With PBEsol, we obtain for SrLaVO4 (I4mm) a maximum local magnetic moment of 1.15 μB, a Js of 0.00 T, a spin polarization ratio at the Fermi energy (absolute value) of 0.0 % and an energy of the lowest non-ferromagnetic order relative to the ferromagnetic state of -58 meV per magnetic atom.
With r²SCAN, we obtain for ZrTi2N (C2221) a magnetization M of 0.00 Bohr magnetons per atom.
Calculations on tetragonal Cs3MnH5 (I4/mcm) with a test of r2SCAN's magnetic order (no splitting calculated) yield a HSE06-calculated average altermagnetic (AM) splitting of opposite-spin bands of 0.000 eV.
With r²SCAN, we obtain for monoclinic HBO2 (Cc) a calculated smallest direct gap of 8.05 eV.
Calculations on monoclinic PbMn2O4 (P21/m) with r2SCAN+U+rVV10 yield an E_form of -1.73 eV atom⁻¹.
Calculations on monoclinic HgS2O7 (P21/c) with r²SCAN yield a ρ_calc of 4.44 g cm⁻³, a formation energy ΔEcp relative to the most competing phases of -26 meV atom⁻¹ and a cohesive energy of 3.78 eV atom⁻¹.
With PBE, we obtain for orthorhombic Rb2CuTaS4 (Fddd) an E_form of -1.12 eV atom⁻¹.
With r²SCAN, we obtain for MgOs2P2 (I4/mmm) a ρ_calc of 10.37 g cm⁻³, a cohesive energy of 5.40 eV atom⁻¹ and a D(EF) of 0.309 per eV per atom.
With r²SCAN, we obtain for orthorhombic Co8P (Cmmm) (remark: the magnetic order is undecided) a magnetization M of 1.41 Bohr magnetons per atom.
Calculations on rhombohedral FeCN2 (R-3m) with PBE yield an E_form of 0.23 eV atom⁻¹.
Calculations on Sr2Co2O5 (Cmcm) with r2SCAN+U yield an E_form of -2.07 eV atom⁻¹.
Calculations on tetragonal CoMnS2 (I-42d) with r2SCAN+rVV10 yield a maximum local magnetic moment of 4.03 μB, a Js of 0.30 T and an energy of the lowest non-ferromagnetic order relative to the ferromagnetic state of -266 meV per magnetic atom.
With r²SCAN, we obtain for VO2(M1) (P21/c) a relative change in magnetic moments Δm/m at ΔV/V = +1% of 0.64 %.
With r2SCAN+U, with Eu²⁺ and U = 5 eV, we obtain for hexagonal Eu2OsH6 (P63mc) a lowest empty 4f level in r2SCAN+U of 10.2 eV and an energy position of the topmost occupied 4f state from r²SCAN+U of 0.1 eV.
Calculations on trigonal Li2SrMgP2 (P3m1) with r²SCAN yield an E_form of -1.03 eV atom⁻¹.
Calculations on ZrFe2P2 (Pnma) with r²SCAN yield a volume per atom of 12.6 A^3/atom.